Computed values

compound & space group & theory & result \\
\hline
Hf4Ir2Cu3 & P-3m1 & r²SCAN & average volume of hafnium atoms by Bader partitioning 13.9 Å3; average volume of iridium atoms by Bader partitioning 25.3 Å3; average volume of copper atoms by Bader partitioning 15.5 Å3 \\
palladium silver sulfide (Pd6Ag5S) & Immm & r²SCAN & average volume of palladium atoms by Bader partitioning 16.0 Å3; average volume of silver atoms by Bader partitioning 16.1 Å3; average volume of sulfur atoms by Bader partitioning 13.7 Å3 \\
Lu2CrH6 & Fm-3m & r²SCAN & average volume of lutetium atoms by Bader partitioning 13.5 Å3; average volume of chromium atoms by Bader partitioning 11.2 Å3; average volume of hydrogen atoms by Bader partitioning 6.7 Å3 \\
lead tantalum vanadium oxide (PbTa2V2O11) & R-3m & r²SCAN & average volume of lead atoms by Bader partitioning 21.2 Å3; average volume of tantalum atoms by Bader partitioning 9.1 Å3; average volume of vanadium atoms by Bader partitioning 7.7 Å3; average volume of oxygen atoms by Bader partitioning 16.3 Å3 \\
LiTlMoO4 & Cm & r²SCAN & average volume of lithium atoms by Bader partitioning 3.0 Å3; average volume of thallium atoms by Bader partitioning 31.3 Å3; average volume of molybdenum atoms by Bader partitioning 11.4 Å3; average volume of oxygen atoms by Bader partitioning 18.5 Å3 \\
ordered Cd0.5Zn0.5O & Cmc21 & r²SCAN & average volume of cadmium atoms by Bader partitioning 14.9 Å3; average volume of zinc atoms by Bader partitioning 10.7 Å3; average volume of oxygen atoms by Bader partitioning 13.0 Å3 \\
Zr3Ru4In & R-3m & r²SCAN & average volume of zirconium atoms by Bader partitioning 12.8 Å3; average volume of ruthenium atoms by Bader partitioning 20.4 Å3; average volume of indium atoms by Bader partitioning 16.2 Å3 \\
intermetallic TaPd2Cu2 & C2/m & r²SCAN & average volume of tantalum atoms by Bader partitioning 13.2 Å3; average volume of palladium atoms by Bader partitioning 16.3 Å3; average volume of copper atoms by Bader partitioning 12.1 Å3 \\
Na2Ca(SO4)2 & C2/c & r²SCAN & average volume of sodium atoms by Bader partitioning 8.7 Å3; average volume of calcium atoms by Bader partitioning 11.8 Å3; average volume of sulfur atoms by Bader partitioning 3.4 Å3; average volume of oxygen atoms by Bader partitioning 16.0 Å3 \\
K3PuSb2Te6 & C2/m & r2SCAN+rVV10 & average volume of potassium atoms by Bader partitioning 22.7 Å3; average volume of plutonium atoms by Bader partitioning 23.7 Å3; average volume of antimony atoms by Bader partitioning 25.3 Å3; average volume of tellurium atoms by Bader partitioning 47.6 Å3 \\
calcium actinium bismuth oxide (Ca2AcBiO6) & R3 & r²SCAN & average volume of calcium atoms by Bader partitioning 12.2 Å3; average volume of bismuth atoms by Bader partitioning 13.4 Å3; average volume of actinium atoms by Bader partitioning 22.5 Å3; average volume of oxygen atoms by Bader partitioning 16.1 Å3 \\
titanium chromium silicide (TiCrSi) & P-62m & r²SCAN & average volume of titanium atoms by Bader partitioning 10.2 Å3; average volume of chromium atoms by Bader partitioning 12.8 Å3; average volume of silicon atoms by Bader partitioning 18.5 Å3 \\
sodium samarium telluride (NaSmTe2) & R-3m & r2SCAN+rVV10 & average volume of sodium atoms by Bader partitioning 10.1 Å3; average volume of samarium atoms by Bader partitioning 19.9 Å3; average volume of tellurium atoms by Bader partitioning 49.2 Å3 \\
heidornite (Na2Ca3B5O8(SO4)2(OH)2Cl) & - & r²SCAN & average volume of sodium atoms by Bader partitioning 9.0 Å3; average volume of calcium atoms by Bader partitioning 11.9 Å3; average volume of hydrogen atoms by Bader partitioning 2.0 Å3; average volume of boron atoms by Bader partitioning 1.3 Å3; average volume of sulfur atoms by Bader partitioning 3.4 Å3; average volume of chlorine atoms by Bader partitioning 29.5 Å3 \\
LiTiO(AsO4) & Pnma & r²SCAN & average volume of lithium atoms by Bader partitioning 3.1 Å3; average volume of titanium atoms by Bader partitioning 7.1 Å3; average volume of arsenic atoms by Bader partitioning 7.5 Å3; average volume of oxygen atoms by Bader partitioning 14.9 Å3 \\
barium silver plutonium chloride (BaAg2PuCl8) & P-1 & r2SCAN+U & average volume of silver atoms by Bader partitioning 22.2 Å3; average volume of barium atoms by Bader partitioning 29.0 Å3; average volume of plutonium atoms by Bader partitioning 18.1 Å3; average volume of chlorine atoms by Bader partitioning 32.8 Å3 \\
Ba8Sb5Br & I-4 & r2SCAN+rVV10 & average volume of barium atoms by Bader partitioning 30.9 Å3; average volume of antimony atoms by Bader partitioning 55.2 Å3; average volume of bromine atoms by Bader partitioning 43.2 Å3 \\
SrRh2(P2O7)2 & P-1 & r²SCAN & average volume of strontium atoms by Bader partitioning 17.9 Å3; average volume of rhodium atoms by Bader partitioning 11.6 Å3; average volume of phosphorus atoms by Bader partitioning 2.8 Å3; average volume of oxygen atoms by Bader partitioning 14.3 Å3 \\
intermetallic Y3PtAl3Sn2 & P-62m & r²SCAN & average volume of yttrium atoms by Bader partitioning 16.5 Å3; average volume of platinum atoms by Bader partitioning 36.3 Å3; average volume of aluminum atoms by Bader partitioning 13.5 Å3; average volume of tin atoms by Bader partitioning 35.5 Å3 \\
Pb6Bi2Po2S7 & R-3m & r2SCAN+rVV10 & average volume of lead atoms by Bader partitioning 24.5 Å3; average volume of bismuth atoms by Bader partitioning 26.1 Å3; average volume of polonium atoms by Bader partitioning 41.5 Å3; average volume of sulfur atoms by Bader partitioning 28.1 Å3 \\
barium strontium niobium oxide (Ba2SrNb5O15) & P4/mbm & r²SCAN & average volume of barium atoms by Bader partitioning 23.5 Å3; average volume of strontium atoms by Bader partitioning 15.5 Å3; average volume of niobium atoms by Bader partitioning 9.1 Å3; average volume of oxygen atoms by Bader partitioning 13.8 Å3 \\
lanthanum yttrium oxide (LaYO3) & C2 & r²SCAN & average volume of lanthanum atoms by Bader partitioning 19.7 Å3; average volume of yttrium atoms by Bader partitioning 13.3 Å3; average volume of oxygen atoms by Bader partitioning 16.7 Å3 \\
C22H20CuN4O6 & P-1 & r2SCAN+rVV10 & average volume of nitrogen atoms by Bader partitioning 13.9 Å3; average volume of hydrogen atoms by Bader partitioning 6.0 Å3; average volume of copper atoms by Bader partitioning 12.1 Å3; average volume of carbon atoms by Bader partitioning 9.5 Å3; average volume of oxygen atoms by Bader partitioning 15.8 Å3 \\
nickel aluminum carbide (Ni9Al3C) & P4/mmm & r²SCAN & average volume of nickel atoms by Bader partitioning 12.8 Å3; average volume of aluminum atoms by Bader partitioning 5.9 Å3; average volume of carbon atoms by Bader partitioning 7.3 Å3 \\
intermetallic InGa5 & P4/mmm & r²SCAN & average volume of indium atoms by Bader partitioning 22.6 Å3; average volume of gallium atoms by Bader partitioning 18.6 Å3 \\
strontium magnesium nitride (SrMgN) & Cmcm & r2SCAN+rVV10 & average volume of strontium atoms by Bader partitioning 37.2 Å3; average volume of magnesium atoms by Bader partitioning 5.8 Å3; average volume of nitrogen atoms by Bader partitioning 24.0 Å3 \\
Fe2O(CO3)2 & P321 & r2SCAN+U & average volume of iron atoms by Bader partitioning 10.0 Å3; average volume of carbon atoms by Bader partitioning 3.3 Å3; average volume of oxygen atoms by Bader partitioning 17.3 Å3 \\
uranium rhenium boride (UReB4) & Pbam & r²SCAN & average volume of uranium atoms by Bader partitioning 16.6 Å3; average volume of rhenium atoms by Bader partitioning 14.0 Å3; average volume of boron atoms by Bader partitioning 7.8 Å3 \\
potassium actinium iodide (KAc2I7) & Cmmm & r2SCAN+rVV10 & average volume of potassium atoms by Bader partitioning 28.5 Å3; average volume of actinium atoms by Bader partitioning 26.4 Å3; average volume of iodine atoms by Bader partitioning 55.7 Å3 \\
ZrZnInGa & Pmmm & r²SCAN & average volume of zirconium atoms by Bader partitioning 15.7 Å3; average volume of zinc atoms by Bader partitioning 16.9 Å3; average volume of indium atoms by Bader partitioning 21.1 Å3; average volume of gallium atoms by Bader partitioning 19.4 Å3 \\
rubidium mercury gold iodide (Rb2HgAuI6) & C2/m & r2SCAN+rVV10 & average volume of rubidium atoms by Bader partitioning 30.3 Å3; average volume of mercury atoms by Bader partitioning 26.4 Å3; average volume of gold atoms by Bader partitioning 23.9 Å3; average volume of iodine atoms by Bader partitioning 48.2 Å3 \\
calcium titanium rhenium oxide (Ca2TiReO6) & P21/m & r2SCAN+U & average volume of calcium atoms by Bader partitioning 11.3 Å3; average volume of titanium atoms by Bader partitioning 6.8 Å3; average volume of rhenium atoms by Bader partitioning 11.0 Å3; average volume of oxygen atoms by Bader partitioning 12.3 Å3 \\